{"compound": "intermetallic ScAl", "space_group": "Pm-3m", "system": "Pt diffusion by exchange with a vacancy, substitutional on the Sc site, paired with a Sc vacancy, chemical potentials limited by the elemental phases or spontaneous vacancy formation, competing compounds neglected", "method": "RPBE on r²SCAN geometries", "remark": "the same calculation in r2SCAN missed its lab check; the whole cell distorts, so it may depend on the cell's size; may not be converged with the cell's size; an upper bound; diffusion in real samples may be far faster", "activation energy of diffusion with equilibrium vacancies, Sc-rich [eV]": 1.88, "activation energy of diffusion with equilibrium vacancies, Al-rich [eV]": 1.01}
{"compound": "bare Pt(111)", "system": "O atom (in CO; bonded to C) of the adsorbed product of the step Ni(CO)4 → Ni(CO)3* + CO*, coverage 0.94 per nm²", "method": "r²SCAN+rVV10", "remark": "the program warned about the relaxation's electronic state; the product may have lower forms", "length of the O–C bond [Å]": 1.18, "perpendicular height above the outermost heavy atom of the adsorbate-free substrate [Å]": 2.6}
{"compound": "hydroxylated alpha-phase Al2O3(1-102) carrying 4.1 on-top OH and 4.1 bridging OH per nm²", "system": "etch step *Al + *OH + HF(g) + HF(g) → *Al-F + HF(g) + H2O(g) (HF turning OH into H2O, with a second HF as the proton's relay), supercell cross-section 1.22 nm²", "method": "r²SCAN+rVV10", "remark": "not checked against measurements; a higher saddle may lie on the way; a lower path may exist; the saddle covers only a later part of the step", "E_a from the start of the path [eV]": 0.66, "relative TS energy (separated reactants = 0) [eV]": -2.09, "largest forward energy span between any two states of the reaction profile, including desorption [eV]": 3.03}
{"compound": "cation–anion codoped Pca2₁ Hf0.5Zr0.5O2 (Y on 3.12% of cation sites, H on 1.56% of anion sites)", "system": "zero stress, single Zr16Hf15YO63H SQS cell, homogeneous polarization switching with polar and spacer layers interchanged", "method": "r²SCAN+rVV10", "remark": "not checked against measurements; another path to the same state is lower", "polarization switching barrier [meV per formula unit]": 100.2}
{"compound": "bixbyite diindium trioxide", "space_group": "Ia-3", "system": "Ru_In, charge +1, spin 1, on the In site with 6 O at a mean 2.18 Å, about Ci symmetry, nucleus: In with 6 O at 2.13 to 2.25 Å, 3.35 Å from the atom with the most spin, mean of 2 alike", "method": "r²SCAN on HSE06 geometries", "remark": "the isotropic part lacks core polarization", "isotropic part of the ¹¹⁵In hyperfine interaction [MHz]": -10.8, "axial component of the ¹¹⁵In hyperfine tensor, (A∥ − a_iso)/2 [MHz]": 0.63}
{"compound": "cobalt metal", "space_group": "Fm-3m", "system": "F_Co–O_i pair (with F off-center), 108 atoms in the defect-free supercell", "method": "RPBE on rescaled r²SCAN geometries", "remark": "not checked against measurements; may include binding to the vacancy beside F; the interaction reaches far, so further shells and periodic images may matter; only an order of magnitude, with no vibrational entropy", "log10 of the equilibrium association constant K = [XY]/([X][Y]) in dilute solution at 100 °C (pair and free-solute concentrations per host atom)": 14.0, "log10 of the equilibrium association constant K = [XY]/([X][Y]) in dilute solution at 400 °C (pair and free-solute concentrations per host atom)": 7.8}
{"compound": "intermetallic Mo3Al", "space_group": "Pm-3n", "system": "Cd_Al", "method": "DFT (r2SCAN)", "Cd Bader charge [e]": -0.40, "local magnetic moment on Cd [Bohr magnetons]": 0, "trace of the relaxation volume tensor [Å³]": 4.6, "nearest Cd–Mo separation [Å]": 2.81}
{"compound": "niobium diboride", "space_group": "P6/mmm", "system": "Si diffusion by exchange with a vacancy, substitutional on the Nb site, paired with V_Nb", "method": "optB86b-vdW on r²SCAN geometries", "remark": "the same calculation in r2SCAN missed its lab check; a structure wasn't relaxed in its final electronic state; an upper bound", "activation energy for diffusion with a frozen-in vacancy concentration [eV]": 3.60}
{"compound": "O at an interstitial site in amorphous In-Zn oxide (In:Zn = 1:2 at. ratio)", "system": "at a site where it rests at charge 0 as a peroxide ion, with O bonded to In at 2.18 Å, In at 2.23 Å, In at 2.32 Å, and O bonded to Zn at 2.02 Å, Zn at 2.05 Å, Zn at 2.27 Å", "method": "DD-PBE0", "remark": "a learned potential made the glass; not checked against measurements, and a related check on crystals missed; a single hole may be bound too weakly; one site in one model; a lower form exists; includes a lasting rearrangement of the glass; a lower form of another sort isn't counted", "double acceptor level (1-/2-) below E_c [eV]": 1.42, "double acceptor level (1-/2-) above E_v [eV]": 1.19}
{"compound": "a-GaZnO (Ga:Zn = 1:1)", "system": "O atom (neighbours Ga at 1.83 Å (which has 4 O), Ga at 1.90 Å (4 O), Zn at 1.98 Å (4 O); 3.75 Å from the defect) at an O vacancy (charge 0; the missing O was bonded to 2 Ga and 2 Zn; nearest metals Ga at 1.2 Å, Ga at 1.6 Å, Zn at 2.4 Å, Zn at 2.4 Å and Zn at 3.4 Å), convolved with a 1 eV broadening function, energies calibrated on the observed peak of ZnO", "method": "r²SCAN with half a core hole", "remark": "not checked against measurements; a learned potential made the glass", "O K-edge absorption intensity at the top of peak 1 of 4 (as a cross section) [Mb]": 0.99, "cross section at the 2nd of 4 maxima in the O K-edge NEXAFS [Mb]": 1.26, "O K-edge absorption cross section at the 3rd of 4 peaks [Mb]": 0.53, "absolute height of the 4th of 4 oxygen K-edge XAS peaks [Mb]": 0.48}
{"compound": "gas-phase dissociative ionization e⁻ + Fe(C2Me2)(CO)4 → Fe(C2Me2)(CO)3 + CO⁺ + 2 e⁻", "system": "C2Me2: 2-butyne", "method": "B2GP-PLYP-D3(BJ)//ωB97X-D3(BJ)", "remark": "not checked against measurements", "thermodynamic energy threshold E_thr at 0 K [eV]": 15.22}
{"compound": "SiClF adsorbed on Si-terminated HfSi(210) (axes b < c < a)", "method": "rev-vdW-DF2", "shortest bond between an Si atom of the adsorbate and an Si atom of the surface [Å]": 2.44, "minimum bond length from adsorbed-species silicon to surface hafnium [Å]": 2.57, "minimum bond length from adsorbed-species chlorine to surface hafnium [Å]": 2.62, "fluorine–silicon bond length in the adsorbate [Å]": 1.62, "silicon–chlorine bond length in the adsorbate [Å]": 2.28}
{"compound": "O vacancy with added N near the amorphous HfO2/amorphous SiO2 interface", "system": "2.0 Å from interface 1 on the amorphous HfO2 side", "method": "HISS", "remark": "one site in one model; the defect moves or rebonds away from this site; a lower structure may be missing; not checked against measurements", "ΔE_pass relative to N2 molecules, E_F at mid-gap of a-HfO2 (negative = exothermic) [eV]": 0.17, "DFT reaction energy of NH3 passivation with 3/2 H2 by-product, E_F at mid-gap in amorphous HfO2 (negative values exothermic) [eV]": 1.40}
{"compound": "HfZrO4", "space_group": "Pc", "system": "Sc on Hf's site next to Sc on Hf's site, polar orthorhombic phase, Hf and Zr in alternate (001) planes, charge -1, spin 1/2, about C1 symmetry, nucleus: O with 1 Hf at 2.02 Å, 1 Zr at 2.12 Å and 1 Sc at 2.16 Å, 2.68 Å from the atom with the most spin", "method": "r²SCAN on HSE06 geometries", "remark": "this charge is never the stable one", "Voronoi atomic spin population ρ [electrons]": 0.059}
{"compound": "EtOH adsorbed on β-Si3N4(0001) with 6.0 Cl and 6.0 NH per nm²", "system": "undissociated, 0.67 molecules/nm²", "method": "r²SCAN+rVV10", "remark": "at best metastable, as a reacted form is lower in r2SCAN+rVV10", "net charge of the adsorbed species by Bader partitioning [e]": 0.00, "adsorption-induced vacuum level shift [eV]": -0.26}
{"compound": "gas-phase conversion of SiF4 to SiF3NHC(CH3)3 via protonolysis by (CH3)3CNH2 with release of HF", "method": "transition-state theory with Eckart tunneling on ωB97M-V//ωB97X-D3(BJ)", "remark": "this method missed its lab check on rates", "log10 P_rxn (per collision, T = 100 °C, high-pressure limit)": -17.5, "log10 P_rxn (per collision, T = 200 °C, high-pressure limit)": -14.9, "log10 P_rxn (per collision, T = 300 °C, high-pressure limit)": -13.2, "log10 P_rxn (per collision, T = 400 °C, high-pressure limit)": -12.0}
{"compound": "monoclinic gallium sesquioxide", "system": "(Li_Ga + Ti_Ga) complex, charge +2, spin 3/2, on the Ga site with 4 O at a mean 1.84 Å and the Ga site with 6 O at a mean 2.00 Å, about Cs symmetry, nucleus: Ga with 6 O at 1.93 to 2.06 Å, 4.4 Å from the atom with the most spin, mean of 2 alike", "method": "r²SCAN on HSE06 geometries", "remark": "the ground state is unsure", "Voronoi atomic spin population ρ [electrons]": -0.007}
{"compound": "otherwise H-terminated Ge(001)-(2×1)", "system": "reaction SiH2CH3* + H* → SiH2* + CH4(g) (elimination from an adsorbed fragment; the group's CH3 leaves with the other site's H) at the two atoms of one dimer (Ge-SiH2CH3 and Ge-H), periodic surface cell, 2.56 nm²", "method": "RPBE//r²SCAN+rVV10", "remark": "not checked against measurements; the path's product lies well above the lowest", "backward barrier from the adsorbed products [eV]": 1.10}
{"compound": "one adsorbed Ni atom on a (0001)-oriented Ti substrate compressed by 1.5% along both in-plane directions", "method": "r²SCAN+rVV10", "remark": "not checked against measurements", "lowest-barrier direction's hop activation energy [eV]": 0.110}
{"compound": "ZnF2(110)", "system": "ligand transfer F* + AlCl3 → Cl* + AlFCl2, which hands Cl to a top Zn atom (originally bonded to 5 F), 1.65 nm² cell", "method": "RPBE//r²SCAN+rVV10", "remark": "not checked against measurements", "energy of adsorption before the reaction step (negative if bound) [eV]": -1.06, "ΔE (separated reactants → separated products) [eV]": -0.29}
{"compound": "carborundum", "space_group": "F-43m", "system": "uniaxial strain ε_zz, z ⊥ (110), ε_xx = ε_yy = ε_xy = 0", "method": "DFT (r2SCAN)", "volumetric strain at a tensile strain of 18% [%]": 18.0, "volumetric strain at a tensile strain of 21% [%]": 21.0, "volumetric strain at a tensile strain of 24% [%]": 24.0, "volumetric strain at a tensile strain of 27% [%]": 27.0, "volumetric strain at a tensile strain of 30% [%]": 30.0, "volumetric strain at a tensile strain of 33% [%]": 33.0}
{"compound": "gallium aluminum phosphide (GaAl3P4)", "space_group": "P-43m", "system": "Sb_Ga, ordered alloy", "method": "hybrid DFT (HSE06)", "most positive stable charge state [e]": 2, "minimum stable charge state [e]": 0.00}
{"compound": "amorphous In-Ga-Zn oxide (In:Ga:Zn = 1:4:1)", "system": "O atom (bonded to 2 In, 1 Ga and 1 Zn; 3.78 Å from the defect) at an O vacancy holding one H (charge +1; as H on metal; the missing O was bonded to 2 Ga; nearest metals Ga at 1.8 Å, Ga at 2.4 Å, Zn at 2.7 Å, Ga at 2.9 Å and Zn at 3.0 Å)", "method": "HSE06 on r²SCAN geometries", "remark": "such values missed their lab check; a learned potential made the glass", "¹⁷O quadrupole coupling C_Q (eQV_zz/h) [MHz]": -2.45}
{"compound": "InGaZnO4 (amorphous)", "system": "O atom (bonded to 2 In and 1 Zn; 2.74 Å from the defect) at an O vacancy (charge +2; the missing O was bonded to 2 Ga and 1 Zn; nearest metals Zn at 2.1 Å, Ga at 2.4 Å, Zn at 2.9 Å, Ga at 2.9 Å and In at 3.1 Å)", "method": "DFT (r2SCAN)", "remark": "such values missed their lab check; a learned potential made the glass", "¹⁷O quadrupole coupling C_Q (eQV_zz/h) [MHz]": 5.66, "EFG asymmetry parameter η": 0.19}